Calculated properties

At the r²SCAN with semicore states level, an O atom (bonded to 4 Zn at 1.93 to 2.18 Å) in a-In-Zn-O (cation ratio In:Zn = 1:3) (defect-free quenched configuration #5) (remark: such values missed their lab check; a learned potential made the glass; the sign means little, as η is near 1) shows a C_Q (e²qQ/h) of ¹⁷O of -2.71 MHz. At the PBEsol on HSE06 geometries level, Fe on Ga's site next to Si on Ga's site in wurtzite GaN (space group P63mc) (charge +1, spin 5/2, about C1 symmetry, nucleus: Ga with 4 N at 1.93 to 2.01 Å, 3.15 Å from the atom with the most spin) (remark: the isotropic part lacks core polarization) shows a ⁶⁹Ga isotropic hyperfine coupling of 11.7 MHz and a ⁶⁹Ga anisotropic hyperfine parameter b (A∥ = a + 2b) of 1.23 MHz.